PbCdSe$_2$ (Pmn2$_1$, No. 31), (100) slab, 6.1 Å thick layer / GGA-PBEsol / mean nearest-neighbor separation: 2.638 angstrom / film thickness t from the outermost nuclear positions: 4.323 angstrom / smallest interatomic separation: 2.483 angstrom
Hf$_2$SSe$_2$Te (Pm, No. 6), freestanding sheet, 1L / PBE+D3(BJ) / mean nearest-neighbor separation: 2.635 angstrom / geometric thickness (center to center of the outermost atoms): 3.485 angstrom / cell parameter a: 3.734 angstrom / length of lattice vector b: 6.467 angstrom
KF (Fm-3m), (001) surface, 8.1 Å film / GGA-PBE / mean nearest-neighbor separation: 2.690 angstrom / film thickness t from the outermost nuclear positions: 5.399 angstrom / smallest interatomic separation: 2.681 angstrom
Ga$_3$ScAl$_2$N$_6$ (P31m, No. 157), (10$\bar{1}$0) slab, 4.8 Å thick layer / GGA-PBEsol / mean nearest-neighbor separation: 1.855 angstrom / film thickness t from the outermost nuclear positions: 3.434 angstrom / smallest interatomic separation: 1.796 angstrom
HfZr$_5$N$_6$ (C2/m, No. 12), (010) slab, 14.5 Å thick layer / GGA-PBEsol / mean nearest-neighbor separation: 2.209 angstrom / film thickness t from the outermost nuclear positions: 12.67 angstrom / smallest interatomic separation: 2.136 angstrom
Cd$_2$ZnS$_2$Se (P3m1, No. 156), (11$\bar{2}$0) slab, 4.1 Å thick layer / GGA-PBE / mean nearest-neighbor separation: 2.402 angstrom / film thickness t from the outermost nuclear positions: 2.791 angstrom / smallest interatomic separation: 2.269 angstrom
V$_2$MnFe (P4/mmm, No. 123), (110) slab, 4.0 Å thick layer / GGA-PBEsol / mean nearest-neighbor separation: 2.306 angstrom / film thickness t from the outermost nuclear positions: 1.985 angstrom / smallest interatomic separation: 2.303 angstrom
GdAgS2 (R3m), (11-20) surface, 8.8 Å film / GGA-PBE / mean nearest-neighbor separation: 2.516 angstrom / film thickness t from the outermost nuclear positions: 7.154 angstrom / smallest interatomic separation: 2.424 angstrom
GdScSi$_2$ (Amm2, No. 38), (010) slab, 8.3 Å thick layer / GGA-PBE / mean nearest-neighbor separation: 2.639 angstrom / film thickness t from the outermost nuclear positions: 6.449 angstrom / smallest interatomic separation: 2.382 angstrom
Ti$_2$HfCN$_2$ (Immm, No. 71), (010) slab, 4.4 Å thick layer / GGA-PBE / mean nearest-neighbor separation: 2.120 angstrom / film thickness t from the outermost nuclear positions: 2.280 angstrom / smallest interatomic separation: 2.094 angstrom
iridium ditelluride (C2/m, No. 12), (001) slab, 8.8 Å thick layer / GGA-PBEsol / mean nearest-neighbor separation: 2.575 angstrom / film thickness t from the outermost nuclear positions: 7.674 angstrom / smallest interatomic separation: 2.509 angstrom
YNbO4 (P2/c), (001) surface, 5.3 Å film / GGA-PBEsol / mean nearest-neighbor separation: 1.919 angstrom / film thickness t from the outermost nuclear positions: 4.524 angstrom / smallest interatomic separation: 1.832 angstrom